D023 TiAl3 (I4/mmm), (100) surface, 7.8 Å film
functional: DFT-PBE
surface formation energy: 1.70 J/m²

rock-salt lanthanum monoselenide(0 0 1), 9.2 Å film
functional: PET-OMAD-S (machine-learned potential)
surface formation energy: 0.45 J/m²

zinc-blende tantalum monocarbide(1 1 0), 5.1 Å film
functional: DFT-PBEsol
surface formation energy: 2.38 J/m²
measured: TaC (phase not stated): mean surface energy = 1.29 J/m² (1373 K)

rock-salt scandium monosulfide(1 1 0) (Fm-3m), 3.6 Å film
functional: r²SCAN+rVV10
remark: doubtful: it includes the strain energy of another functional's geometry
surface formation energy: 1.28 J/m²

Pt (Fm-3m), (110) surface, 4.2 Å film
functional: RPBE+SOC
remark: doubtful: it includes the strain energy of another functional's geometry
surface formation energy: 1.61 J/m²
measured: Pt (Fm-3m): mean surface energy = 2.28 J/m² (solid at melting point)

CaF2-type In2Au(1 1 1), 3.9 Å film
functional: DFT-PBE
surface formation energy: 0.46 J/m²

BaCO3 (barium carbonate) (Pnma), (0 0 1)-oriented surface, 17.8 Å film
functional: DFT (LDA)
surface formation energy: 0.65 J/m²

CrVAs2(0 1 0) (Pmc2_1), 12.3 Å film
functional: PET-OMat-S (machine-learned potential)
surface formation energy: 1.99 J/m²

MgAu2Al (P63/mmc), (10-10) surface, 3.8 Å film
functional: MACE-MPA-0 (machine-learned potential)
surface formation energy: 1.10 J/m²

TiSi (Cmmm), (010) surface, 6.2 Å film
functional: DFT-r2SCAN
remark: doubtful: it includes the strain energy of another functional's geometry
surface formation energy: 1.12 J/m²

VMnO4(1 0 0) (Cmmm), 6.3 Å film
functional: RPBE
surface formation energy: 0.39 J/m²

wurtzite AlAs (P63mc), (11-20) surface, 6.1 Å film
functional: PET-MAD-S 1.6 (machine-learned potential)
surface formation energy: 0.80 J/m²

D0c AlPt3(1 0 1), 4.5 Å film
functional: PET-MAD-S 1.6 (machine-learned potential)
surface formation energy: 1.73 J/m²

ordered Sn0.5Ge0.5Te(0 1 0) (Cm), 6.4 Å film
functional: DFT-PBEsol
surface formation energy: 0.44 J/m²

FeCo(0 1 0) (Cmmm), 10.0 Å film
functional: EAM (force field)
surface formation energy: 1.78 J/m²

FeCoNi (I4mm), (100) surface, 6.1 Å film
functional: DFT-r2SCAN
remark: doubtful: it includes the strain energy of another functional's geometry
surface formation energy: 2.50 J/m²

Al2NiCo(1 1 0) (P4/mmm), 4.1 Å film
functional: DFT-PBEsol
remark: doubtful: it includes the strain energy of another functional's geometry
surface formation energy: 2.15 J/m²

rock-salt scandium bismuthide(1 1 0), 8.4 Å film
functional: PET-OMAD-S (machine-learned potential)
surface formation energy: 0.98 J/m²

SiGe2N4(0 1 0) (P2_1/m), 7.6 Å film
functional: BLYP
remark: doubtful: it includes the strain energy of another functional's geometry
surface formation energy: 1.93 J/m²

rock-salt quicklime(1 1 0) (Fm-3m), 10.2 Å film
functional: DFT-r2SCAN
remark: doubtful: it includes the strain energy of another functional's geometry
surface formation energy: 1.68 J/m²
measured: CaO (Fm-3m): mean surface energy = 1.31 J/m² (298 K, surface enthalpy)

GaAlAsP (Cm), (010) surface, 17.7 Å film
functional: DFT-PBE
remark: doubtful: it includes the strain energy of another functional's geometry
surface formation energy: 0.73 J/m²

Ag2CO3 (silver(I) carbonate) (P2_1/m), (0 0 1)-oriented surface, 5.0 Å film
functional: PW91
remark: doubtful: it includes the strain energy of another functional's geometry
surface formation energy: 0.43 J/m²

ScInN2 (P4/mmm), (110) surface, 9.0 Å film
functional: DFT (LDA)
surface formation energy: 1.16 J/m²

Ru2Ti(0 0 1) (I4_1/amd), 11.7 Å film
functional: DFT-PBEsol
surface formation energy: 2.70 J/m²

Sc2YN3(1 1 0) (I4/mmm), 4.6 Å film
functional: DFT-PBEsol
surface formation energy: 1.12 J/m²

GaAl2N3 (P3m1), (11-20) surface, 9.4 Å film
functional: DFT-PBEsol
surface formation energy: 2.26 J/m²

NaO3Cl (P21/m), (001) surface, 6.2 Å film
functional: vdW-DF-C09
surface formation energy: 0.34 J/m²

AlB2N3(1 0 0) (I-4m2), 4.1 Å film
functional: PW91
remark: doubtful: it includes the strain energy of another functional's geometry
surface formation energy: 2.36 J/m²

ordered Ga0.8Al0.2Sb(11-20) (R3m), 6.6 Å film
functional: DFT-PBE
surface formation energy: 0.49 J/m²

WN (P63/mmc), (10-10) surface, 4.9 Å film
functional: DFT-PBEsol
surface formation energy: 1.46 J/m²

CoFeB2(0 1 0) (Pmc2_1), 7.8 Å film
functional: DFT-PBEsol
surface formation energy: 3.50 J/m²

AgTa(0 0 1) (P4/nmm), 18.1 Å film
functional: DFT-PBEsol
surface formation energy: 4.11 J/m²